Sn2Si3C4Ge in P3m1, (11-20) surface, 6.9 Å film / PBE / ionization potential (IP): 4.39 eV
Ga1 S1, 2D form / PBE / ionization potential (IP): 6.22 eV
O5 S3 W4 in Cm, no. 8, 2D form, layer number N = 1 / r²SCAN+rVV10 (remark: doubtful) / ionization potential (IP): 5.45 eV
BiInS3 in P21/m, (010) surface, 5.8 Å film / HSE06@PBE / ionization potential (IP): 5.95 eV
rhombohedral NaNbO₃ (112̄0) in R3c, no. 161, t_film = 8.1 Å / LDA / ionization potential (IP): 7.49 eV
GeSiO4 in C2221, (110) surface, 5.1 Å film / PBE / ionization potential (IP): 8.41 eV
ordered Ga₀.₅Al₀.₅P (112̄0) in R3m, no. 160, t_film = 3.9 Å / PBEsol / ionization potential (IP): 5.81 eV
GaBP2 in R3m, (11-20) surface, 7.1 Å film / LAK / ionization potential (IP): 5.70 eV